First-principles data

When a 2D form of ZrTeSe is calculated with RPBE (remark: doubtful: it includes the strain energy of another functional's geometry), the energy of mixing from ZrTe2 and ZrSe2 as such sheets is 9.092 meV/atom.